Computed values

Hf2TeSe (space group Imma, No. 74)
functional: rev-vdW-DF2
density of states within about 0.4 eV of the Fermi energy: 0.633 states/eV per atom

V3Nb2HfN6 (space group P312, No. 149)
functional: PBEsol+SOC
density of states within about 0.4 eV of the Fermi energy: 0.451 states/eV per atom
maximum site-projected spin moment: 0.572 μ_B
largest single-atom μ_orb (magnitude): 0.019 μ_B

AgCuBeGeTe4 (space group I-4, No. 82)
functional: DFT-LDA
density of states within about 0.4 eV of the Fermi energy: 0.327 states/eV per atom

Cu2Ba (space group Cmmm, No. 65)
functional: HSE06 hybrid DFT
density of states within about 0.4 eV of the Fermi energy: 0.367 states/eV per atom

nickel diselenide (space group P-3m1, No. 164)
functional: rVV10
density of states within about 0.4 eV of the Fermi energy: 0.511 states/eV per atom

FeRu3Al8 (space group Immm)
functional: DFT-LDA
density of states within about 0.4 eV of the Fermi energy: 0.263 states/eV per atom
ΔE_mix vs. I4/mmm RuAl2 and I4/mmm FeAl2: 12.08 meV/atom

SrCo3Ga2 (space group P6/mmm)
functional: DFT (PBEsol)
density of states within about 0.4 eV of the Fermi energy: 1.137 states/eV per atom
spin polarization near the Fermi level: -55.74 %
maximum site-projected spin moment: 0.856 μ_B

NiFePt2Ca4N2 (space group I4/mmm, No. 139)
functional: MS-PBEl
density of states within about 0.4 eV of the Fermi energy: 0.290 states/eV per atom
spin polarization near the Fermi level: 34.28 %
maximum site-projected spin moment: 2.279 μ_B

TiNi2Si2 (space group Fmmm)
functional: AM05
density of states within about 0.4 eV of the Fermi energy: 0.672 states/eV per atom

HfAu3 (space group R-3m)
functional: r2SCAN meta-GGA
density of states within about 0.4 eV of the Fermi energy: 0.893 states/eV per atom

BiPbAu (space group F-43m, No. 216)
functional: DFT (PBEsol)
remark: doubtful
density of states within about 0.4 eV of the Fermi energy: 0.374 states/eV per atom

PbInFe2 (space group Imm2, No. 44)
functional: optB88-vdW
density of states within about 0.4 eV of the Fermi energy: 0.739 states/eV per atom
spin polarization near the Fermi level: -28.52 %
maximum site-projected spin moment: 2.127 μ_B